First-principles data

DFT (r2SCAN) predicts that an extra Ru atom in amorphous SiOCN with 11% H (charge 0, mean over cells) (remark: not checked against measurements; the glass is a bond-switching model; an electronic state is unsure; a lower path may be missing) has a barrier for 10 Å migration out of its deepest site of 2.91 eV.
harmonic transition-state theory on RPBE//rev-vdW-DF2 predicts that the elementary step CH₃NH* + * → CH₃N* + H* on Mo(110) has a log10 kf(200 °C) in s⁻¹ of 10.2, a log10 kf(300 °C) in s⁻¹ of 10.7, a log10 kf(400 °C) in s⁻¹ of 11.1 and a base-10 logarithm of the per-site reverse rate constant in s⁻¹ at 300 °C and unit coverages of 0.9.